Calculated properties

Q: What does transition-state theory on HSE06-D3(BJ)//r2SCAN+rVV10 give for the reaction SiH3* → SiH2* + H* (decomposition of an adsorbed fragment; the group's H moves to a surface Si atom that is three or more bonds from its site, and its Si atom bonds to a surface Ge atom that is two bonds from its site) at the two atoms of one dimer (Si-SiH3 and Si-H) on otherwise clean Si<sub>0.5</sub>Ge<sub>0.5</sub>(001)-(2×1) coherently strained to Si (−2.0% strain) (in-plane supercell area 2.36 nm²) (remark: r2SCAN+rVV10 missed its lab check on barriers; a spin crossing wasn't calculated; a state with two lone dangling bonds may have a lower, spin-polarized form; a structure isn't fully relaxed; one random arrangement of the alloy; the reference surface relaxed to a lower form)?
A: The log10(k/s⁻¹) at 400 °C is 4.7, the log10(k/s⁻¹) at 600 °C is 6.5, the log10(k/s⁻¹) at 800 °C is 7.7 and the log10(k/s⁻¹) at 1000 °C is 8.4.

Q: What does transition-state theory on HSE06-D3(BJ)//r2SCAN+rVV10 give for the reaction SiH2* → SiH* + H* (decomposition of an adsorbed fragment; the group's H moves to a surface Si atom that is bonded to its site) bridging neighbouring atoms of two dimers in one row (Si and Si) on otherwise bare Si(001)-(2×1) strained +3.0% in plane (in-plane supercell area 2.51 nm²) (remark: r2SCAN+rVV10 missed its lab check on barriers; a bare dimer is flat rather than buckled in some state; a state with two lone dangling bonds may have a lower, spin-polarized form; on this stretched face a flat dimer may be lower; the reference surface isn't in its lowest form)?
A: The log10(k/s⁻¹) from the start of the reaction path at 400 °C is 6.0, the log10(k/s⁻¹) from the start of the reaction path at 600 °C is 7.7, the log10(k/s⁻¹) from the start of the reaction path at 800 °C is 8.8 and the log10(k/s⁻¹) from the start of the reaction path at 1000 °C is 9.5.